{"compound": "(110)-oriented silicon with hydrogen surface termination outside the reaction site", "system": "band of the Si-H stretch of SiH bonded to three Si (3 modes per cell) at the reacting site before the step SiHCl3(g) → SiCl3* + H* (at two bonded surface atoms (bare Si and bare Si)), slab model with a cell area of 1.3 nm²", "method": "PBEsol", "remark": "not checked against measurements", "surface-normal component of the infrared intensity per cell [km/mol]": 24}
{"compound": "α-cristobalite SiO2(101) with 4.9 single silanols per nm²", "system": "band of the scissor of SiH2 bonded to two O (one mode per cell) at the reacting site after the step O-SiH2I* + H2O → O-SiH2(OH)* + HI (earlier: SiH2I2 binds at O-H and loses I as HI), 1.6 nm² cell", "method": "PBEsol", "remark": "not checked against measurements; the product may have lower forms", "surface-normal component of the infrared intensity per cell [km/mol]": 100}